Relaxed structures from a DFT study of these cases:
- solid Mn(hmds)2(thf)2; molecular crystal
- gaseous Mn(hmds)2(thf)2

They can include metastable forms, forms that only their symmetry keeps from distorting, and reference structures, such as a clean host or a free molecule. Many lattices were held, and may come from another functional.

The crystal (MnSi4C20H52N2O2, net moment 20 μB), relaxed in rev-vdW-DF2 with the lattice free:
{"group": "P2_1/c", "cell": {"a": 13.57, "b": 12.048, "c": 18.374, "beta": 97.57}, "sites": [["C", "4e", 0.0344, 0.5901, 0.3585], ["C", "4e", 0.0544, 0.5317, 0.1584], ["C", "4e", 0.0804, 0.1179, 0.9457], ["C", "4e", 0.1267, 0.6092, 0.0187], ["C", "4e", 0.1355, 0.248, 0.269], ["C", "4e", 0.1756, 0.6779, 0.7076], ["C", "4e", 0.1772, 0.1231, 0.5746], ["C", "4e", 0.1887, 0.6787, 0.8342], ["C", "4e", 0.2165, 0.5769, 0.4794], ["C", "4e", 0.2214, 0.5616, 0.814], ["C", "4e", 0.2259, 0.5677, 0.7302], ["C", "4e", 0.2953, 0.246, 0.4023], ["C", "4e", 0.3467, 0.1798, 0.756], ["C", "4e", 0.3827, 0.5764, 0.025], ["C", "4e", 0.4007, 0.7323, 0.6297], ["C", "4e", 0.4468, 0.7387, 0.3464], ["C", "4e", 0.4507, 0.5508, 0.3883], ["C", "4e", 0.4619, 0.2211, 0.0968], ["C", "4e", 0.4913, 0.5452, 0.1786], ["C", "4e", 0.4923, 0.122, 0.0523], ["H", "4e", 0.0021, 0.1338, 0.0996], ["H", "4e", 0.0119, 0.5008, 0.8764], ["H", "4e", 0.0186, 0.0836, 0.9722], ["H", "4e", 0.0218, 0.0365, 0.1731], ["H", "4e", 0.0376, 0.6177, 0.1732], ["H", "4e", 0.0484, 0.1818, 0.9066], ["H", "4e", 0.0486, 0.5914, 0.9972], ["H", "4e", 0.0561, 0.652, 0.3195], ["H", "4e", 0.0651, 0.0172, 0.7096], ["H", "4e", 0.0796, 0.2316, 0.3061], ["H", "4e", 0.0936, 0.6694, 0.6979], ["H", "4e", 0.0983, 0.2058, 0.7214], ["H", "4e", 0.1096, 0.6803, 0.8426], ["H", "4e", 0.1121, 0.1483, 0.5356], ["H", "4e", 0.1313, 0.1598, 0.9888], ["H", "4e", 0.1329, 0.6995, 0.0283], ["H", "4e", 0.158, 0.1669, 0.2488], ["H", "4e", 0.1674, 0.0008, 0.3275], ["H", "4e", 0.1686, 0.6077, 0.5191], ["H", "4e", 0.1722, 0.5877, 0.9753], ["H", "4e", 0.1837, 0.1818, 0.621], ["H", "4e", 0.1882, 0.0024, 0.1999], ["H", "4e", 0.202, 0.7202, 0.6609], ["H", "4e", 0.2331, 0.7156, 0.8825], ["H", "4e", 0.2422, 0.2414, 0.4425], ["H", "4e", 0.2436, 0.1333, 0.5465], ["H", "4e", 0.258, 0.6483, 0.4612], ["H", "4e", 0.2713, 0.5196, 0.5092], ["H", "4e", 0.2943, 0.5396, 0.844], ["H", "4e", 0.3036, 0.5687, 0.7189], ["H", "4e", 0.3126, 0.1601, 0.3873], ["H", "4e", 0.3258, 0.1398, 0.7023], ["H", "4e", 0.3322, 0.6299, 0.9884], ["H", "4e", 0.3432, 0.6871, 0.5932], ["H", "4e", 0.3633, 0.0106, 0.5112], ["H", "4e", 0.3634, 0.2319, 0.2467], ["H", "4e", 0.3647, 0.2168, 0.9298], ["H", "4e", 0.3941, 0.7019, 0.8656], ["H", "4e", 0.3941, 0.0045, 0.9062], ["H", "4e", 0.3966, 0.1996, 0.1239], ["H", "4e", 0.4009, 0.6993, 0.6856], ["H", "4e", 0.4159, 0.1407, 0.782], ["H", "4e", 0.4279, 0.0781, 0.023], ["H", "4e", 0.4407, 0.0731, 0.3429], ["H", "4e", 0.4433, 0.2042, 0.5633], ["H", "4e", 0.4587, 0.6486, 0.4878], ["H", "4e", 0.4589, 0.5908, 0.0122], ["H", "4e", 0.4652, 0.7348, 0.7925], ["H", "4e", 0.4737, 0.7128, 0.6125], ["H", "4e", 0.487, 0.0459, 0.6741], ["H", "4e", 0.4984, 0.002, 0.1416], ["H", "4e", 0.4986, 0.5664, 0.2374], ["Mn", "4e", 0.2594, 0.5775, 0.2664], ["N", "4e", 0.2156, 0.037, 0.835], ["N", "4e", 0.27, 0.5752, 0.1583], ["O", "4e", 0.2016, 0.7487, 0.7715], ["O", "4e", 0.3971, 0.6304, 0.3376], ["Si", "4e", 0.1414, 0.5006, 0.4004], ["Si", "4e", 0.1645, 0.5256, 0.1053], ["Si", "4e", 0.2453, 0.1726, 0.817], ["Si", "4e", 0.3782, 0.6125, 0.1251]]}

A free molecule (20 C, 52 H, 1 Mn, 2 N, 2 O and 4 Si atoms, net moment 5 μB), relaxed in rev-vdW-DF2:
81
pbc="F F F"
H 2.186 -0.693 2.439
H 1.254 0.267 3.634
H 0.339 2.553 2.641
H 0.93 2.837 0.965
H 3.401 -0.495 0.546
H 3.359 -0.522 -1.241
H 0.577 -3.046 0.158
H 1.403 -3.101 -1.44
H 3.94 0.987 2.342
H 3.415 1.275 4.014
H 3.19 3.114 1.764
H 2.445 3.362 3.357
H 4.116 -2.769 -1.353
H 4.769 -2.461 0.273
H 2.929 -4.465 -0.064
H 2.725 -3.366 1.328
H 1.774 3.247 -4.28
H 0.909 4.269 -3.114
H 0.008 3.119 -4.135
H 1.665 -0.561 -2.679
H 2.548 0.466 -3.844
H 0.8 0.182 -4.032
H 2.994 1.745 -0.485
H 2.644 3.433 -0.918
H 3.662 2.441 -1.986
H -0.443 4.666 -0.163
H -2.112 4.986 -0.686
H -0.812 4.882 -1.89
H -1.964 2.403 1.391
H -3.455 2.727 0.483
H -2.774 1.081 0.518
H -3.037 1.291 -2.614
H -2.203 2.579 -3.512
H -3.589 2.977 -2.468
H -4.177 -1.966 2.263
H -3.387 -2.783 3.628
H -3.428 -3.566 2.035
H -0.882 0.516 3.036
H -1.693 -0.429 4.313
H -2.649 0.395 3.057
H 0.69 -2.437 2.698
H -0.341 -3.845 2.354
H -0.44 -3.037 3.936
H -4.147 -0.419 -0.946
H -4.65 -1.854 -0.023
H -4.564 -1.926 -1.799
H -1.224 -4.364 -0.821
H -2.798 -4.369 -1.646
H -2.727 -4.382 0.128
H -1.417 -0.503 -2.605
H -2.075 -2.01 -3.285
H -0.453 -1.996 -2.566
N -0.096 1.636 -1.187
N -1.405 -1.365 0.51
O 1.169 0.916 1.649
O 1.714 -1.385 -0.272
C 1.909 0.325 2.744
C 1.152 2.346 1.92
C 3.15 -1.107 -0.334
C 1.51 -2.827 -0.373
C 3.083 1.279 2.966
C 2.532 2.659 2.517
C 3.848 -2.472 -0.327
C 2.772 -3.417 0.228
C 0.937 3.264 -3.561
C 1.599 0.351 -3.292
C 2.776 2.418 -1.33
C -1.185 4.45 -0.95
C -2.514 2.15 0.469
C -2.694 2.337 -2.556
C -3.318 -2.596 2.542
C -1.72 -0.167 3.242
C -0.316 -2.861 2.854
C -4.074 -1.518 -0.899
C -2.253 -3.968 -0.775
C -1.474 -1.593 -2.458
Si 1.213 1.903 -2.277
Si -1.534 2.592 -1.085
Si -1.678 -1.728 2.174
Si -2.269 -2.073 -0.811
Mn -0.064 0.013 -0.027

A free molecule (20 C, 52 H, 1 Mn, 2 N, 2 O and 4 Si atoms, net moment 5 μB), relaxed in rev-vdW-DF2:
81
pbc="F F F"
H 0.71 3.156 0.858
H 0.782 3.663 -0.861
H 2.038 1.915 -2.407
H 2.724 0.547 -1.458
H 1.767 1.816 2.353
H 1.788 0.223 3.164
H -1.984 1.066 2.119
H -1.42 -0.025 3.436
H 3.119 3.351 1.097
H 2.905 4.573 -0.174
H 4.312 2.02 -0.395
H 3.97 3.119 -1.749
H 0.555 1.013 5.03
H 1.123 2.623 4.532
H -1.573 2.13 4.628
H -0.928 3.006 3.213
H 3.881 -3.975 1.115
H 4.048 -3.476 -0.581
H 2.651 -4.459 -0.071
H 0.786 -1.688 2.622
H 2.203 -2.662 3.107
H 0.881 -3.394 2.165
H 3.277 0.237 1.222
H 4.379 -0.669 0.163
H 4.324 -1.037 1.902
H 0.782 -4.58 -1.502
H 0.143 -4.246 -3.129
H -0.79 -3.772 -1.689
H 3.343 -3.165 -2.64
H 2.526 -2.574 -4.102
H 3.319 -1.423 -3.003
H 0.521 -0.041 -3.361
H -0.962 -0.808 -2.745
H -0.131 -1.481 -4.171
H -4.27 0.947 -2.684
H -4.5 2.654 -2.248
H -5.034 1.378 -1.134
H -0.328 2.289 -2.213
H -1.646 3.355 -2.769
H -1.532 1.679 -3.361
H -1.612 3.267 0.727
H -3.328 2.894 1.009
H -2.87 4.089 -0.226
H -2.916 -2.282 -2.142
H -4.392 -1.296 -2.03
H -4.287 -2.839 -1.153
H -4.08 -0.153 2.128
H -5.055 -1.451 1.407
H -5.095 0.181 0.707
H -2.679 -3.231 1.227
H -1.671 -1.991 1.997
H -1.141 -2.744 0.477
N 1.271 -1.493 -0.525
N -1.968 0.264 -0.367
O 1.355 1.696 -0.448
O 0.039 0.693 2.109
C 1.299 3.093 -0.067
C 2.432 1.604 -1.422
C 1.169 1.105 2.944
C -1.196 0.893 2.861
C 2.765 3.51 0.067
C 3.514 2.568 -0.915
C 0.561 1.739 4.202
C -0.88 2.06 3.777
C 3.319 -3.636 0.228
C 1.48 -2.477 2.295
C 3.705 -0.759 1.032
C 0.228 -3.843 -2.105
C 2.722 -2.35 -3.039
C 0.028 -1.012 -3.185
C -4.242 1.66 -1.844
C -1.395 2.321 -2.476
C -2.584 3.125 0.228
C -3.714 -1.948 -1.459
C -4.436 -0.569 1.17
C -2.022 -2.369 1.022
Si 2.371 -2.062 0.676
Si 1.081 -2.156 -2.111
Si -2.519 1.74 -1.068
Si -2.99 -1.068 0.049
Mn -0.026 -0.057 -0.037
